Computed values

Q: What does r²SCAN+rVV10 give for cubic Mg3NiO4 (#221) (under uniaxial strain of -1.5% in the [110] direction)?
A: The total magnetic moment per atom is 0.00 μ_B/atom.

Experiment gives unstrained PtS2 (P-3m1) a band gap of 0.95 eV (layer-type structure).
Q: What does HSE06+D3 give for 1T-platinum disulphide (+3% (10-10) biaxial strain, out-of-plane dimension fixed)?
A: The calculated E_g is 1.40 eV.